At the r2SCAN+rVV10 on r2SCAN geometries level, the recoil ejection of O from the surface of bare Al2O3(1-102) in the α phase (O knocked outward at 0° to the surface normal, starting 0.92 Å below the highest atom, 4 O-Al bonds to the substrate, 1.22 nm² supercell at 0 K) (remark: not checked against measurements) shows a frozen-atom removal energy (to take neutral O far away with every atom frozen) of 10.18 eV.
According to r2SCAN+rVV10 on r2SCAN geometries, the recoil ejection of HF from the surface of β-Si3N4(0001) with 6.0 NH2 and 6.0 NH per nm², then modified (added HF: 1.3 per nm²) (kick along the outward normal to the group HF as a whole, which has no covalent bonds to the surface and whose F lies 0.94 Å below the highest atom, 1.50 nm² cell at 0 K) (remark: not checked against measurements) has a frozen-atom removal energy (to take neutral HF far away with every atom frozen) of 1.58 eV.
According to PBEsol on r2SCAN geometries, the recoil ejection of F from the surface of H/Si(111) (initially one H atop each surface Si) with 2.6 × 10¹⁴ cm⁻² of added HF (T = 0 K, cell area A = 1.15 nm², outward recoil ⊥ surface, outermost F bound to 1 surface Si) (remark: the same calculation in r2SCAN missed its lab check on differences between elements' cohesive energies) has a frozen-atom removal energy (to take neutral F far away with every atom frozen) of 7.07 eV.
At the DFT (r2SCAN) level, the recoil ejection of Mo from the surface of H/Mo(110) at a coverage of 14.3 atoms/nm² (outward normal recoil of Mo (10 Mo-Mo, 3 Mo-H surface bonds, depth 1.08 Å below the top atom), cell area 0.84 nm², 0 K) (remark: this method missed its lab check on differences between elements' cohesive energies) shows a frozen-atom removal energy (to take neutral Mo far away with every atom frozen) of 7.87 eV.
According to HSE06 on r2SCAN geometries, the recoil ejection of ZrF2 from the surface of fluorinated monoclinic ZrO2(001), with 7.5 bridging F per nm² (kick along the outward normal to the group ZrF2 as a whole with ligands that it shared with its neighbours, which has 4 Zr-O and 2 F-Zr bonds to the surface and whose Zr lies 1.14 Å below the highest atom, 1.07 nm² cell at 0 K) (remark: not checked against measurements) has a frozen-atom removal energy (to take neutral ZrF2 far away with every atom frozen) of 16.78 eV.